Compound, Method, Remark, Result
Cu(111)–1L-WSe₂ interface, r2SCAN+rVV10, -, unrelaxed work of separation W_sep 0.802 J/m²; equilibrium interlayer distance deq 2.55 Å; contact work function 4.93 eV; shift of the vacuum level caused by the 2D overlayer -0.810 eV
"Fm-3m SrF2(110) on P4/nmm LaOBr(001), fit 2", r2SCAN+rVV10 with HSE06 band edges, -, valence band discontinuity ΔEv (positive if higher in SrF₂) -1.32 eV; conduction band discontinuity ΔEc (positive if higher in SrF₂) 2.73 eV
"tetragonal SrWO₄(112) on a monoclinic LaNbO₄(221̄) substrate, coincidence cell 2", r2SCAN+rVV10 with HSE06 band edges, -, valence band discontinuity ΔEv (positive if higher in SrWO₄) -0.705 eV; conduction band discontinuity ΔEc (positive if higher in SrWO₄) -0.0168 eV
2D heterostructure MoO₃/SiH, HSE06 with r2SCAN's spin-orbit shift, "unreliable, as it has next to no gap", computed band gap of SiH 2.91 eV; computed band gap of MoO₃ 3.04 eV